Computed values

When Fe<sub>6</sub>Sn<sub>6</sub>Zr (P6/mmm) is calculated with DFT (PBE), the highest spin moment of any atom is 2.340 μB.